DFT results

With LDA (VWN), we obtain for LaMnAu2 (P4/mmm) a magnetic moment per atom of 1.02 μ_B/atom.
With PBE, we obtain for HfTaFe4 (P63mc) (remark: doubtful) a magnetic moment per atom of 0.91 μ_B/atom.
Calculations on CoAg (Cmmm) with PBEsol yield a magnetic moment per atom of 0.89 μ_B/atom.
Calculations on Pb2RuTiO6 (I4/m) with PBEsol yield a magnetic moment per atom of 0.20 μ_B/atom.
With PW91, we obtain for Co (cobalt metal) (Fm-3m) a magnetic moment per atom of 1.63 μ_B/atom. In experiments on it, the saturation moment per atom is 1.7 μB (fcc, bulk phase value).
With PBE, we obtain for NaDyS2 (R-3m) a magnetic moment per atom of 1.25 μ_B/atom.
With PBEsol, we obtain for TiHf2VO8 (P2) (in the TiHf2NbO8 lattice) a magnetic moment per atom of 0.08 μ_B/atom.
With PBE, we obtain for LaSbFe2O6 (R3) a magnetic moment per atom of 0.60 μ_B/atom.
With revPBE, we obtain for SrVBi2 (I4/mmm) (ε_biax = -1.5% in the (001) plane) a magnetic moment per atom of 0.74 μ_B/atom.
With r2SCAN, we obtain for Cd4MnS5 (R3m) a magnetic moment per atom of 0.50 μ_B/atom.
Calculations on PdNi2 (I4/mmm) (spins alternating (100) planes) with PBE yield a magnetic moment per atom of 0.00 μ_B/atom.
Calculations on a sheet of Sr2CoO2I2 with PBEsol yield a magnetic moment per atom of 0.34 μ_B/atom.